Computed values

Within r²SCAN, Pd3Au2Sn2 [C2/m] is found to have a bare plasma frequency ωpl of 5.95 eV, a √⟨v_F²⟩ of 8.20 ×10⁵ m/s, an electrical resistivity times electron MFP of 12.4 ×10⁻¹⁶ Ω m², a ħω_p,min of 4.79 eV, a largest principal plasma frequency of 6.88 eV and a resistivity–mean free path product along the best axis of 9.55 ×10⁻¹⁶ Ω m².

Within r²SCAN, Ca3Cu4Sb4 [P-3m1] is found to have a CIELAB lightness L* of 73, a CIE a* of -5, a b* value of 5 and a chroma (C*ab) of 7.

Within r²SCAN, Mg2Ru2Si [P4/mbm] is found to have a ΔHf of -0.35 eV per atom.

AsSeSi2Th4 [I4/mmm] was studied in r2SCAN+rVV10, where its density of electronic states at εF equals 0.57 per eV per atom.

Within r2SCAN+rVV10, Ag2Se3Te2 [P-1] is found to have a theoretical Eg (with SOC) of 0.00 eV.

Within HSE06, As3FeO9 [Cc] is found to have a theoretical direct band gap of 4.24 eV.

Within r2SCAN + SOC, Zn3In2O6 [P1] is found to have a VB spin splitting of 0.00 meV, a spin-splitting parameter α of the valence band of 0.06 eV Å and a SOC-induced conduction-band spin splitting of 0.00 meV.

Ag3Ba4Cu [Pmm2] was studied in r²SCAN, where its bulk elastic modulus equals 22 GPa.

AgCuMg3PdY3 [P-6] was studied in r²SCAN, where its absorptive part of the interband relative permittivity at 0.5 eV equals 99, its absorptive part of the interband relative permittivity at 0.75 eV equals 59, its absorptive part of the interband relative permittivity at 1 eV equals 30, its absorptive part of the interband relative permittivity at 1.25 eV equals 20, its absorptive part of the interband relative permittivity at 1.5 eV equals 21 and its absorptive part of the interband relative permittivity at 2 eV equals 16.

Within r2SCAN+rVV10, Ba2BiZnS5 [Cmc21] is found to have a closest Zn–S contact distance of 2.28 angstrom, a closest Bi–S contact distance of 2.61 angstrom and a closest Ba–S contact distance of 3.06 angstrom.

Pb2HfTiO6 [I4mm] was studied in r2SCAN shifted to the HSE06 gap + SOC, where its n∞ equals 2.42, its clamped-ion dielectric permittivity ε(∞) equals 5.85, its real refractive index (589 nm) equals 2.52, its Δn (long-wavelength limit) equals 0.018, its Δn at 589 nm equals 0.023 and its Vd equals 19.

Within r²SCAN, Ba4NaO12Pu3 [C2/m] is found to have an energy above the ground-state hull of 0.0 meV atom⁻¹, an energy of cohesion of 5.74 eV per atom, a crystallographic density Dx of 7.57 g cm⁻³ and a formation enthalpy with spin-orbit coupling of -3.143 eV per atom.

K2Tl2OsO6 [C2/m] was studied in r2SCAN shifted to the HSE06 gap, where its index of refraction along c at a wavelength of 589 nm equals 1.00, its refractive index at 589 nm normal to the bc plane equals 2.48 and its index of refraction for b-polarized light (589 nm) equals 3.02.

Within r²SCAN, Au5GePd6 [Immm] is found to have a N(EF) with SOC of 0.27 per eV per atom.

P12Ru19Sm5 [P-62m] was studied in r²SCAN, where its number of electrons in occupied 5d states per Sm atom equals 2.2, its centre of gravity of the occupied Sm 5d states with respect to the Fermi energy equals -2.81 eV, its number of electrons in occupied 4d states per Ru atom equals 7.4, its centre of gravity of the occupied Ru 4d states with respect to the Fermi energy equals -2.59 eV, its number of electrons in occupied 3p states per P atom equals 3.3 and its centre of gravity of the occupied P 3p states with respect to the Fermi energy equals -5.02 eV.

Within r²SCAN, Co4GaTi3 [R-3m] is found to have a closest Ti–Co contact distance of 2.50 angstrom and a closest Co–Ga contact distance of 2.57 angstrom.